Computed values

zinc-blende AlAs (F-43m), Hf on Al's site by r2SCAN -> Bader charge of the Hf atom (defect charge +1) 1.85 e
monoclinic (P21/c) HfO2, clamped to the polar phase's (101) plane at 0% biaxial strain, in its own lowest orientation by r2SCAN (remark: not checked against measurements; the monoclinic phase is strongly distorted) -> mean optical permittivity 4.49
formation of cyclo[CH(SiI$_{2}$)CHCHCHCH]* and I* from cyclo[CH(SiI$_{3}$)CHCHCHCH]* on the Si termination of IrSi(011) (lattice constants b < a < c) by harmonic transition-state theory on rev-vdW-DF2 (remark: this method missed its lab check on barriers) -> log10 of the forward rate constant in s⁻¹ (200 °C) 7.0, log10 of the forward rate constant in s⁻¹ (300 °C) 8.1, log10 of the forward rate constant in s⁻¹ (400 °C) 8.9, log10 of the backward rate constant in s⁻¹ (300 °C, per site at unit coverages) -11.1, log10 of the reaction probability per collision from the gas (300 °C) 0.0
Al (Fm-3m, cubic), (111) cleavage through a layer of interstitial N, 3.63 N atoms/nm² (1 per 4 primitive surface cells), charge-neutral supercell, cleaved between atomic layers 2.30 Å apart, N on the relaxed cleavage surface by r2SCAN -> work function (of the face with N) 4.64 eV
amorphous indium gallium zinc oxide with an atomic ratio of In:Ga:Zn = 2:1:1, In atom (bonded to 6 O; 2.74 Å from the defect) at interstitial H (charge +1; as a hydroxyl; nearest metals In at 2.5 Å, Ga at 2.7 Å, In at 2.7 Å, In at 2.8 Å and In at 3.1 Å) by HSE06 on r2SCAN geometries (remark: such values missed their lab check, which had only other elements; a learned potential made the glass) -> quadrupole coupling C_Q of ¹¹⁵In -240 MHz
Zr(MeCp)2Me(OMe) adsorbed on bare Cu(111), undissociated, 0.67 molecules/nm² by r2SCAN+rVV10 -> net Bader charge on the adsorbate 0.05 e, work function change on adsorption -1.06 eV
one Ta atom on free-standing monolayer h-BN with a single B vacancy, at 6% biaxial tension by rev-vdW-DF2 on r2SCAN+rVV10 geometries (remark: the same calculation in r2SCAN+rVV10 missed its lab check) -> binding energy (at its deepest site, against the free atom, positive if bound) 12.73 eV, energy relative to the free atom (at the transition state for passing through) -12.69 eV
GaSb (F-43m, cubic), vacancy Frank partial, partial with b = 1/3⟨111⟩ bounding a (111) stacking fault, ξ ∥ ⟨110⟩, lowest-energy core of those found, dipole supercell with cores 18 Å apart by HSE06 on r2SCAN geometries (remark: this method missed its lab check) -> highest filled level above the bulk valence band (over both cores, with a bulk gap of 0.78 eV) 0.06 eV, lowest empty level above the bulk valence band (over both cores, with a bulk gap of 0.78 eV) 0.66 eV